DFT results

| Crystal | Space group | Functional | Result |
|---|---|---|---|
| SnTaTe₂ | P6̄m2 | r2SCAN+rVV10 | optical absorption per unit volume of a small spherical particle in water between 400 and 700 nm 15 μm²/μm³; optical absorption per unit volume of a small spherical particle in water between 700 and 1350 nm 6.5 μm²/μm³ |
| FrCu2Cl6 | C2/m | r2SCAN+rVV10 | volume per atom 25 Å³ per atom |